We ran HISS on Mo₄CoNb [#35] ((001)-plane biaxial strain: +2.4%, cell clamped out of plane) and found that its theoretical band gap is 0.0 eV. When HgCs₂Te₂ [#139] is calculated with DFT-HSE06, the volume is 58 Å³ per atom.